HSE06 predicts that NaCaSnCl5 [Cm] has a calculated band gap of 3.1 eV.